Simulation summary

Within r2SCAN+rVV10, hexagonal germanium selenide is found to have a vib. free energy (50 K) of 25 meV per atom, a vib. free energy (100 K) of 20 meV per atom, a vib. free energy (200 K) of -3 meV per atom, a vib. free energy (298 K) of -38 meV per atom, a vib. free energy (600 K) of -187 meV per atom and a vib. free energy (1000 K) of -444 meV per atom.

MnScInS4 (space group Imma) (at 300 K) was studied in r2SCAN, where its phonon frequency at which cumulative κ_lat reaches 50% of the total equals 37 1/cm and its phonon frequency at which cumulative κ_lat reaches 90% of the total equals 112 1/cm.

Within r2SCAN, K2Si4O9 (space group P63/m) is found to have a highest polar longitudinal optical phonon frequency of 1167 1/cm.

Within r2SCAN+rVV10, trigonal Ca2SrSe3 (space group #164) (remark: without LO-TO splitting) is found to have a highest phonon wavenumber at q = 0 (without LO–TO splitting) of 256 1/cm.

trigonal Co2CaF6 (space group #162) was studied in r2SCAN+U, where its E_above_hull equals 26 meV per atom and its volumetric mass density equals 3.83 g/cm^3.

Within r2SCAN+U, monoclinic AlFeY2O6 (space group #14) is found to have an average phonon frequency of the Y atoms of 185 1/cm, an average phonon frequency of the Fe atoms of 265 1/cm, an average phonon frequency of the Al atoms of 413 1/cm and an average phonon frequency of the O atoms of 441 1/cm.

triclinic MoCr2SiO6 (space group #1) was studied in r2SCAN+U, where its one-dimensional r.m.s. amplitude of vibration of chromium atoms at 298 K equals 0.061 Å, its one-dimensional r.m.s. amplitude of vibration of molybdenum atoms at 298 K equals 0.053 Å, its one-dimensional r.m.s. amplitude of vibration of silicon atoms at 298 K equals 0.056 Å and its one-dimensional r.m.s. amplitude of vibration of oxygen atoms at 298 K equals 0.067 Å.

Within r2SCAN + SOC, holes in 6H-ZnSe (space group P63mc) is found to have a Seebeck coefficient at 300 K and a carrier concentration of 1e+18 cm⁻³ of 499 μV K⁻¹, a Seebeck coefficient at 300 K and a carrier concentration of 1e+19 cm⁻³ of 304 μV K⁻¹, a Seebeck coefficient at 300 K and a carrier concentration of 1e+20 cm⁻³ of 126 μV K⁻¹ and a Seebeck coefficient at 300 K and a carrier concentration of 1e+21 cm⁻³ of 37 μV K⁻¹.